DFT results

According to r2SCAN+rVV10, a gain peak (mostly the antisymmetric stretch of H bonded to Ge and Si) in the infrared difference spectrum (after less before, reacting groups only, field normal to the surface, 20 cm-1 line width) of the step Ge2H6(g) → Ge2H5* + H* (at neighbouring atoms of two dimers in one row (bare Si and bare Ge)) on clean Si(001)-2×1 (2.4 nm² cell) (remark: the product may have lower forms) has a harmonic frequency ω of 1591 cm-1.
At the RPBE on r2SCAN geometries level, an additional silver atom in the amorphous Ru$_{50}$Ti$_{50}$ matrix (relaxed from the largest voids, site-averaged) (remark: not checked against measurements; a learned potential made the glass; a lower path may be missing; the glass settled further at some sites; other atoms move most in some hops) shows an E$_{sol}$(TS) of the lowest-barrier hop, ref. bulk Ag of 2.31 eV.
According to HSE06 on r2SCAN geometries, an O atom (bonded to 3 In; 3.52 Å from the defect) at interstitial H (charge -1; as H on metal; nearest metals In at 1.7 Å, Zn at 1.8 Å, In at 2.1 Å, In at 3.3 Å and In at 3.4 Å) in a-InZnO (In:Zn = 2:1) (remark: such values missed their lab check; a learned potential made the glass; usually not the lowest form at this charge) has a ¹⁷O QCC (C_Q) of 4.72 MHz.
At the ωB97M-V/SMD//B3LYP-D4 level, the aqueous cleavage of the Si-O bond of Si(OH)F2-OH by H2F3⁻ (3 further explicit waters, etchant at 1 mol/L, associative path) (remark: this method missed its lab check) shows a largest free energy barrier at 25 °C measured from the reactants or any preceding minimum of 27.5 kJ/mol, a log10(k$_{Eyring}$/s⁻¹) per bond at 25 °C with 1 mol/L etchant of 8.0 and a log_10 of the per-bond second-order Eyring rate constant (M⁻¹ s⁻¹) at 25 °C in the dilute limit of 8.0.